Calculated properties

formula  symmetry  system  functional  remark  result
diffusion of the interstitial B along the Σ9 (221)[1-10] symmetric tilt grain boundary in CsCl-type RuAl  -  -  PBEsol  not checked against measurements; some host atoms leave their sites in the lowest form  E$_{seg}$ relative to the same defect in bulk RuAl (negative = bound) -1.76 eV
a single Au adatom on Ru(0001) under 1.5% of biaxial tension  -  -  r²SCAN+rVV10  this method missed its lab check on metal adatoms; the program warned about an electronic state  adatom adsorption energy, E$_{ads}$ = E(slab+atom) − E(slab) − E(atom) -3.801 eV
orthorhombic zirconium disilicide  Cmcm, No. 63  Be on the Si site (BeSi), the lowest of the inequivalent sites, rich limits set by the pure elements or spontaneous vacancies, ignoring other compounds  r2SCAN  not checked against measurements  Be impurity formation energy in the Zr-rich limit, referenced to bulk Be -0.84 eV; Be impurity formation energy in the Si-rich limit, referenced to bulk Be -0.05 eV
InP  F-43m  Ni on In's site at the In core of the 90° Shockley partial, Burgers vector 1/6⟨112⟩, line along ⟨110⟩, glide plane (111), core structure: glide set, with the double-period reconstruction, one defect per 16.7 Å of line  r2SCAN  -  nearest-neighbor distance of Ni in bulk, q = -1 2.32 Å; Löwdin charge of Ni in the bulk, charge state -1 0.86 e; m$_{Hirshfeld}$(Ni) in the bulk, q = -1 1.29 Bohr magnetons
pristine Ag(111)  -  ordered monolayer of the carboxylic acid C7H6O2 (R-COOH → RCOO* + ½ H2, R = phenyl), 3.97 molecules per nm², 2 per cell  r²SCAN+rVV10 on rev-vdW-DF2 geometries  this kind of calculation missed its lab check; such changes were mostly too negative  work function shift relative to the uncoated surface -0.50 eV
amorphous gallium zinc oxide with an atomic Ga:Zn ratio of 1:1  -  O atom (bonded to 1 Ga and 3 Zn at 1.84 to 2.17 Å), defect-free, quenched sample 5  r2SCAN  such values missed their lab check; a learned potential made the glass  electric quadrupole coupling constant C_Q of the O-17 nucleus 3.23 MHz; asymmetry parameter of the nuclear quadrupole interaction 0.69
protolysis WOF$_4$ + CH$_3$C(O)OH → WO(CH$_3$C(O)O)F$_3$ + HF (gas phase)  -  -  CCSD(T)//ωB97X-D3(BJ)  the same calculation in ωB97M-V missed its lab check on transition metals' reaction enthalpies  molar reaction enthalpy Δ$_r$H at T = 298 K -9.7 kJ/mol
w-aluminium nitride  -  Ag on the Al site (AgAl), charge 0, spin 1, about C1 symmetry, nucleus: Al with 4 N at 1.87 to 1.89 Å, 1.87 Å from the atom with the most spin, the lower in axial coupling's size of 2 such  PBEsol on HSE06 geometries  the isotropic part lacks core polarization  isotropic ²⁷Al HFCC -6.96 MHz; ²⁷Al anisotropic hyperfine constant b (A∥ = a + 2b) 0.27 MHz
α-quartz silicon dioxide  -  Zr on the Si site adjacent to an O self-interstitial (Zr$_{\mathrm{Si}}$–O$_{\mathrm{i}}$), net spin 1 μB at charge -1 and 0 μB at charge -2, in a metastable form at charge -1  r2SCAN  this method missed its lab check  (−/2−) thermodynamic transition level above the valence band edge 3.31 eV; (−/2−) thermodynamic transition level below the conduction band edge 3.30 eV
GeH$_2$(SiH$_3$)-SiH$_3$ + HO$_2$⁻ reaction in aqueous solution (Ge–Si bond oxidation, SiGe cluster model)  -  4 further explicit waters, etchant at 1 mol/L, multistep oxidation  ωB97M-V/C-PCM//B3LYP-D4  this method missed its lab check  ΔG(separated reactants → product complex) at 25 °C -418.8 kJ/mol
initially adsorbate-free W(110) slab with O added at an areal density of 7.1 nm⁻²  -  recoil ejection of W from the surface, kick along the outward normal to the W atom, which has 10 W-W and 2 W-O bonds to the surface and lies 1.15 Å below the highest atom, 0.85 nm² cell at 0 K  PBEsol on r²SCAN geometries  the same calculation in r2SCAN missed its lab check on differences between elements' cohesive energies; may be of another electronic state than r2SCAN's; the free atom's calculated spin isn't the real one's  unrelaxed binding energy of W (cost of removal as a neutral atom, all atoms fixed) 12.61 eV
O-site C near the a-HfO$_2$/a-InGaZnO$_4$ interface  -  3.1 Å into the amorphous InGaZnO4 from interface 1  r2SCAN  one site in one model; one charge is only metastable; the glass itself may hold the carrier; includes a wider rearrangement of the stack; an unsure charge correction; its depth differs with its charge; the same calculation in HSE06 missed its lab check  +6/+4 CTL referenced to the VBM of amorphous InGaZnO$_4$ 2.43 eV; +6/+2 CTL referenced to the VBM of amorphous InGaZnO$_4$ 2.17 eV
(Ca, Hf) co-doped layered hexagonal Al$_{0.67}$Sc$_{0.33}$N with 4.17% Ca and 4.17% Hf on the cation sites, layers held flat  -  stress-free, one quasi-random Al28Sc16Hf2Ca2N48 cell  HSE06 on r²SCAN+rVV10 geometries  not checked against measurements  VBM relative to wurtzite, aligned at the anions 1.02 eV; E$_{CBM}$ − E$_{CBM}$(wurtzite), aligned at the anions -0.66 eV
beta-Ga2O3  C2/m  Ca on Ga's site next to a vacancy of Ga, on the Ga site with 4 O neighbours at a mean 1.84 Å and the Ga site with 6 O neighbours at a mean 2.00 Å, net spin 2 μB at charge +2 and 1 μB at charge +1, in a metastable form at charge +2 and +1  r2SCAN  one charge is never the lowest (negative U); the same atoms are lower as another defect; may be a broken-symmetry spin state; one charge would lose its carrier to a band; such values missed their lab check  effective mode energy in charge state +2, one-dimensional +2/+1 configuration coordinate 20 meV; lattice relaxation energy in charge state +1, starting from the relaxed structure of charge state +2 0.38 eV; Huang–Rhys factor S for relaxation in charge state +1 from the geometry of charge state +2 6.4; effective mode energy in charge state +1, one-dimensional +2/+1 configuration coordinate 29 meV; emission linewidth at 0 K for electron capture by the +2 charge state 0.38 eV
cubic elemental silicon  Fd$\bar{3}$m, No. 227  Zn_i at the Frank partial (vacancy type), Burgers vector 1/3⟨111⟩, line along ⟨110⟩, fault plane (111), core structure: 5/7 ring, with every atom fourfold, one defect per 15.4 Å of line  r2SCAN  this method missed its lab check  E$_b$ to the dislocation (E$_b$ > 0 attractive), E$_F$ − E$_{VBM}$ = 0.15 eV 1.19 eV; E$_b$ to the dislocation (E$_b$ > 0 attractive), E$_F$ − E$_{VBM}$ = 0.54 eV 1.44 eV
a-InGaZnO$_4$ (cooling rate 270 K/ps)  -  O atom (bonded to 2 In and 2 Zn; 2.97 Å from the defect) at an O vacancy with one H 4.0 Å away (charge +1; as H on metal; the missing O was bonded to 1 In and 2 Zn; the metals nearest to the vacant site are Zn at 1.8 Å, In at 2.2 Å, Zn at 2.3 Å, In at 2.8 Å and Ga at 3.1 Å)  HSE06 on r²SCAN geometries  such values missed their lab check; a learned potential made the glass; includes a lasting rearrangement of the glass  electric quadrupole coupling constant C_Q of the O-17 nucleus 1.97 MHz
tetragonal dizinc stannate  P4$_1$22, No. 91  F interstitial (F$_{\mathrm{i}}$)  r²SCAN with HSE06 band edges  a lower state may be missing; the guest may have taken a host atom's site  most positive stable charge 2 e
the gas-phase abstraction HfI4 + GeH3 → HfI3 + GeH3I  -  -  ωB97X-D3(BJ)  -  q_Hf (Hirshfeld, product 1) 0.37 e; new Ge–I bond length in the second product 2.49 Å; Mayer bond order between the newly bonded Ge and I atoms in the second product 1.04; Hirshfeld partial charge q(Ge) in the second product 0.27 e
MnCl$_2$(10$\bar{1}$4) surface  -  reaction MnBr* + Cl* → Mn vacancy + MnClBr(g) at a top Mn atom (originally bonded to 5 Cl), 1.58 nm² cell  ωB97M-V//r²SCAN+rVV10  not checked against measurements  ΔE$_{des}$ of the etch product 3.09 eV
single tin adatom on suspended monolayer PtS$_2$ (1T polytype) without defects  -  -  HSE06+rVV10 on r²SCAN+rVV10 geometries  the same calculation in r2SCAN+rVV10 missed its lab check; may not be converged; at its deepest site the atom has taken the place of one Pt, which it pushed off  binding strength at the deepest site, measured from the isolated atom (positive if bound) 2.30 eV
surface-hydroxylated anatase TiO$_2$(001) (4.7 OH_t/nm²)  -  Cl atom (bonded to Al; accepting an H bond from O; one of 3 alike) of intact adsorbed AlCl3, coverage 0.78 per nm²  r²SCAN ΔSCF on r²SCAN+rVV10 geometries  not checked against measurements; the real surface's full reconstruction is left out  Cl 2p3/2 core-level shift (CLS) from the line of Cl bound to Al in gas-phase AlCl$_3$ -2.06 eV; initial-state term of ΔE$_B$(Cl 2p3/2) relative to Cl attached to Al in AlCl$_3$ gas -0.86 eV; screening contribution to the Cl 2p3/2 binding energy shift with respect to Cl bound to Al in gaseous AlCl$_3$ -1.20 eV
a-CaMgSi$_2$O$_6$  -  reaction Si-O + HF → Si-F + H-O of one molecule with one Si-O bond, at one 1.6 Å bond picked for a low transition state, with the attacked Si bonded to 4 O, and the leaving O to 1 Si and 2 Ca at angles of 94° and 134° to the bond  r²SCAN+rVV10  barely checked against measurements; a learned potential made the glass; other bonds change too; probably about 0.2 eV too low, to judge by coupled cluster on molecules; the search is unsure in glasses with a metal; includes the molecule's move from another atom, where it may react more easily; the attacked bond doesn't fully break  E$_{TS}$ − E(lowest state of the molecule beside the bond) 0.59 eV
TiAl  P4/mmm  L10 structure, in biaxial tension in (110), equal strains in the plane, free along its normal  r2SCAN  past the first instability in r2SCAN  average in-plane true stress at 18% biaxial strain 22.4 GPa; average in-plane true stress at 20% biaxial strain 22.8 GPa; average in-plane true stress at 22% biaxial strain 22.9 GPa; average in-plane true stress at 24% biaxial strain 22.7 GPa; average in-plane true stress at 26% biaxial strain 22.3 GPa
fluorinated wurtzite ZnO(10$\bar{1}$0) (F coverage 11.9 nm⁻²)  -  surface O atom (bonded to 4 Zn; 1.6 Å below the adsorbate-free surface's top heavy atom) beside intact adsorbed iPrOH, coverage 0.75 per nm²  r²SCAN on r²SCAN+rVV10 geometries  the surface is metastable, as it has a lower form; a bond of the surface opens  Bader effective charge of oxygen in the ground state -1.24 e; Bader charge of O with the core hole (hole charge included) -0.78 e
dissociation of aqueous [WO$_2$(C$_2$H$_4$NO$_2$)(C$_2$H$_5$NO$_2$)(OH)] into H⁺ and [WO$_3$(C$_2$H$_4$NO$_2$)(C$_2$H$_5$NO$_2$)]⁻  -  ligand, in any protonation state: glycinate  r²SCAN-D4/SMD//B3LYP-D4 with 12 explicit outer waters  the same calculation in ωB97M-V/SMD missed its lab check; the method's mean absolute error on like measurements is 2.6 log units  ionisation constant pKa at 25 °C -1.3
(0001) surface of β-Si$_3$N$_4$ bearing 6.0 NH$_2$ and 6.0 NH per square nanometer  -  band of the scissor of NH2 bonded to Hf (mixed with the scissor of NH2 bonded to Hf and Si; 2 modes per cell) at the reacting site after the step N-HfCl2(NH2)* + NH3 → N-HfCl(NH2)2* + HCl (earlier: HfCl4 binds at N-H and loses Cl as HCl, then NH3 replaces the grafted group's Cl with NH2, releasing HCl), 1.5 nm² cell  PBEsol  not checked against measurements; the product may have lower forms  IR band intensity per simulation cell (electric field along the surface normal) 25 km/mol
an interstitial O2 molecule in amorphous In-Ga-Zn oxide (In:Ga:Zn = 2:1:2)  -  -  DD-PBE0  a learned potential made the glass; not checked against measurements, and a related check on crystals missed  (0/-2) transition level SD over void-adjacent sites 0.25 eV; (-1/-2) transition level SD over void-adjacent sites 0.38 eV
substitutional P on W sites at the WSi$_2$(110)/TiN(111) interface (tetragonal WSi$_2$, N-terminated TiN)  -  one solute atom per 0.71 nm², matched at 4:9 surface cells, rotated by 0.2°, TiN strained by 1.2% and 0.4%  RPBE  the same calculation in r2SCAN missed its lab check; an idealized interface, with no sites tried inside the TiN; may depend strongly on the coverage; the fracture surfaces are metastable  Rice-Wang change in work of separation per solute atom, solute on the WSi$_2$ fracture surface (negative if embrittling) -3.29 eV
the reaction Rh(Cp)* → Rh(cyclo[CCHCHCHCH])* + H* on Rh(100)  -  -  RPBE//rev-vdW-DF2  this method puts whole depositions too far uphill; an adsorbate's ring lies on the surface, and has nearly left its metal  energy of reaction with all species adsorbed separately 0.63 eV
amorphous Ga-Zn oxide (Ga:Zn = 5:1)  -  O atom (bonded to 3 Ga; to 2 Ga and 1 Zn without the defect; 2.23 Å from the defect) at an O vacancy holding two H (charge 0; as two H on metals; the missing O was bonded to 3 Ga; nearest metals Ga at 1.7 Å, Ga at 1.9 Å, Ga at 2.1 Å, Zn at 2.9 Å and Ga at 3.0 Å)  HSE06 on r²SCAN geometries  such values missed their lab check; a learned potential made the glass  electric quadrupole coupling constant C_Q of the O-17 nucleus 6.37 MHz
α-quartz GeO2  P3121  Al on Ge's site next to P on Ge's site, charge +1, spin 1/2, about C1 symmetry, nucleus: Ge with 4 O at 1.73 to 1.75 Å, 3.99 Å from the atom with the most spin  DD-PBE0 on HSE06 geometries  HSE06, which gave the structure, may spread the hole too far; the isotropic part lacks core polarization  isotropic hyperfine coupling A$_{iso}$ of the ⁷³Ge nucleus 2.08 MHz; ⁷³Ge anisotropic hf coupling A$_{aniso}$ (A∥ = A$_{iso}$ + 2A_aniso) -0.10 MHz
hafnium zirconate  Pc, No. 7  Rh on the Hf site (RhHf), net spin 0 μB at charge -3 and 1 μB at charge -4, in a metastable form at charge -3  r2SCAN  it has rearranged away from the named sites; one charge is never the lowest (negative U)  offset ΔQ of the potential energy curve minima for charge states -3 and -4 4.37 amu^½ Å; largest shift in atomic position between the relaxed -3 and -4 charge states 0.54 Å